[MACE-MPA-0 (machine-learned potential)] NbWS4 (Cm) (remark: doubtful: it includes the strain energy of another functional's geometry): E_f = -0.90 eV/atom
[PBEsol] SnSiO4(110) (C222_1, #20), slab thickness = 10.2 Å: average nearest-neighbour interatomic distance = 1.698 Å, film thickness measured between the outermost atomic centers = 7.845 Å, minimum atomic pair distance r_min = 1.604 Å
[PET-OMat-S (machine-learned potential)] PbGe3SSe3 (Pm) (remark: doubtful: it includes the strain energy of another functional's geometry): E_f = -0.29 eV/atom
[PBEsol] fcc Al(001), slab thickness = 10.0 Å: surface energy γ = 1.13 J/m^2 [experimental value: Al (Fm-3m): mean surface energy = 0.98 J/m² (solid-vapor surface)]
[PBEsol] Pt2Si(10-10) (P-62m, #189), slab thickness = 16.9 Å: work function Φ = 5.22 eV [experimental value: Pt2Si (I4/mmm): work function = 5.6 eV]
[PBEsol] NbO (Pm-3m), neutral H interstitial, 24-atom cell, O-rich: E_f = -0.50 eV
[PBEsol] Zr8SiCN6 (C2/m): electronic DOS in a window of about ±0.4 eV centered on the Fermi energy = 0.323 states/eV per atom
[PBE] CdHgSe2(110) (Pmn2_1, #31), slab thickness = 11.4 Å: E_vac − E_VBM = 5.49 eV
[PBEsol] MgZnSi2O6 (R3): calculated largest spacing between adjacent energy levels near the Fermi level = 4.548 eV, calculated energy separation between the highest filled and lowest empty states = 4.548 eV
[LDA] oP10-FeB4(010), slab thickness = 10.5 Å (remark: doubtful): work function Φ = 6.00 eV
[LDA] EuAgAs (P63/mmc): largest atomic spin magnetic moment = 6.757 μB
[PBE] TiPI (P3m1), sheet, 2 layers (remark: doubtful): E_vac − E_VBM = 3.81 eV
[PW91] VSSe (P6_3mc, #186), nanosheet, 1 layer thick (remark: doubtful): work function Φ = 5.49 eV
[MACE-MPA-0 (machine-learned potential)] PbSn4Se5 (I4/mmm), (100) surface, 4.3 Å film: surface energy γ = 0.12 J/m^2
[PBEsol] ZrGe2(010) (Cmcm, #63), slab thickness = 14.9 Å: electronic DOS in a window of about ±0.2 eV centered on the Fermi energy = 0.324 states/eV per atom
[WC] wurtzite MgTe(10-10) (P6_3mc, #186), slab thickness = 12.0 Å: calculated Eg^dir = 2.351 eV [experimental value: bulk MgTe (β, wurtzite, P63mc): band gap = 3.49 eV (direct)]